Computed values

DFT (PBEsol) run on Al1 Nb5 in C2/m, point defect Sn(Al), 1 in 4 finished: D(E) averaged from about 0.4 eV below to about 0.4 eV above EF = 0.896 states/eV per atom
DFT-LDA run on Ca1 P4 Ru6 in P-6m2, neutral point defect Vac(P) (9-fold site), 33-atom cell, from the pure elements (remark: doubtful: it includes the strain energy of another functional's geometry) finished: energy of formation = 5.78 eV
WC run on Ge2 Nb3 in P4/mbm, neutral point defect Ge(Nb) (6-fold site), 30-atom cell finished: D(E) averaged from about 0.4 eV below to about 0.4 eV above EF = 0.535 states/eV per atom
DFT (PBEsol) run on K5AuBi2 in R-3m, Na substituting for K (next to 6 Bi and 8 K), 1 in 20 finished: theoretical widest gap in the density of states around EF = 0.237 eV, theoretical ε(lowest unoccupied) − ε(highest occupied) = 0.237 eV
DD-r2SCANH run on 2H-molybdenum diselenide, point defect Sn(Mo), 1 in 8 finished: net spin magnetic moment per cell = 2 μB, max. atomic spin moment ms = 0.414 μB
DFT-LDA run on TeI4 (tellurium tetraiodide) in P-1, point defect Se(I) (1-fold site), 1 in 24 (remark: doubtful) finished: net spin magnetic moment per cell = 0.361 μB, max. atomic spin moment ms = 0.065 μB
vdW-DF3-opt2 run on Al6 Ni1 Rh3 in P3m1, neutral point defect Ni(Rh) (site 2 of 3), 30-atom cell finished: D(E) averaged from about 0.4 eV below to about 0.4 eV above EF = 0.452 states/eV per atom
HSE06 hybrid DFT run on Ni1 Sn2 Y6 in P-62m, neutral point defect Vac(Y) (14-fold site), 27-atom cell, from the pure elements (remark: doubtful: it includes the strain energy of another functional's geometry) finished: energy of formation = 1.62 eV